First-principles data

Crystal & Symmetry & Case & Functional & Remark & Result \\
\hline
Al₄GaCo₅ & P4/mmm & (110)-oriented surface, 4.0 Å thick & PBEsol & - & net spin moment 0.3 Bohr magnetons per atom \\
GaLa₃O & Pm3̄m & B dopant on an O site (B_O), on 1 of 8 sublattice sites & HSE06 & doubtful: it includes the strain energy of another functional's geometry & energy of substitution 6.6 eV \\
GaIn₂P₂Sb & Imm2 & (010)-oriented surface, 12.5 Å thick & r2SCAN+D3(BJ) & - & EA 3.7 eV \\
In₂S₃ & Fddd & neutral vacancy on the S sublattice (V_S) (site 1 of 2), 40-site supercell & r2SCAN & - & average outward displacement of the defect's nearest neighbors 0.247 Å; largest displacement of a host atom 0.354 Å \\
Sn₃Cu₂AuPd₆ & Pmmm & neutral vacancy on the Cu sublattice (V_Cu), 24-site supercell & r2SCAN+D3(BJ)-ATM & - & density of states within about 0.4 eV of the Fermi energy 0.379 states/eV per atom \\
Al₃Rh₂Ir & P4/mmm & (110)-oriented surface, 8.4 Å thick & r2SCAN+SOC & - & E_vac − E_F 5.0 eV \\
BeP2 & C2/c & In substituting for P (site 2 of 5), 1 in 32 & SevenNet-l3i5 (machine-learned potential) & - & energy of substitution 1.4 eV \\
Pt₂TaS₂Se₄ & Cm & freestanding sheet, number of layers: 2 & HISS & doubtful & E_vac − E_F 4.9 eV \\
Al₃As₂Sb & Pmn2₁ & Si dopant on an Al site (Si_Al) (next to 4 As), on 1 of 12 sublattice sites & optB88-vdW & doubtful: it includes the strain energy of another functional's geometry & energy of substitution 2.0 eV \\
Pt₅TiP & P4/mmm & Hf dopant on a Ti site (Hf_Ti), on 1 of 4 sublattice sites & PBEsol & - & density of states within about 0.4 eV of the Fermi energy 0.566 states/eV per atom \\
SnInCu & R3̄m & (112̄0)-oriented surface, 6.7 Å thick & HSE06 & - & E_vac − E_F 4.3 eV \\
Pt₄W₃Mo & Fmm2 & - & RPA@r2SCAN & - & heat of formation -0.3 eV/atom \\
Ag₅Pd₂La₄ & P2/m & - & PBEsol & - & volume per atom 24 Å³/atom \\
Cr3Si-type PtTa₃ & - & - & SCAN+rVV10 & doubtful: it includes the strain energy of another functional's geometry & heat of formation -0.6 eV/atom \\
HfSe & I4₁md & Bi dopant on a Hf site (Bi_Hf), on 1 of 18 sublattice sites & r2SCAN & - & a-axis length 3.584 Å; c 12.34 Å; average bond length at the dopant site (6 nearest neighbors) 2.901 Å; volume change per atom 2.404 % \\
Pd₅Ba & P6/mmm & Au dopant on a Pd site (Au_Pd) (8-fold site), on 1 of 30 sublattice sites & GAM & doubtful: it includes the strain energy of another functional's geometry & energy of substitution -0.4 eV \\
Zn₃HgTe₄ & R3m & - & r2SCAN+D3(BJ) & - & theoretical largest energy gap near the Fermi level 0.798 eV; theoretical electronic gap between occupied and empty levels 0.798 eV \\
PdAu2 & R-3m & - & r2SCAN-L & - & density of states within about 0.2 eV of the Fermi energy 0.425 states/eV per atom \\
Pt4Cu5 & I4/mmm & - & PBEsol & - & volume per atom 13 Å³/atom \\
PdPtSi & Pm & Cu dopant on a Pt site (Cu_Pt) (site 1 of 3), on 1 of 12 sublattice sites & PBEsol & - & density of states within about 0.4 eV of the Fermi energy 0.181 states/eV per atom \\
Nb₃Te₂ & I4/mmm & P dopant on a Te site (P_Te), on 1 of 10 sublattice sites & rev-vdW-DF2 & - & density of states within about 0.4 eV of the Fermi energy 0.577 states/eV per atom \\
RhGe & Pnma & (001)-oriented surface, 12.9 Å thick & optB88-vdW & - & E_vac − E_F 4.6 eV \\
Ni₃Sb & Pm3̄m & (111)-oriented surface, 6.4 Å thick & LDA & doubtful: the average over energy may be far from the value at the Fermi level itself, and can even change the other way & density of states within about 0.2 eV of the Fermi energy 0.763 states/eV per atom \\
LaIrZn11 & P-1 & neutral Ir-on-Zn antisite (next to 10 Zn), 26-atom cell & HSE12 & - & density of states within about 0.4 eV of the Fermi energy 0.302 states/eV per atom \\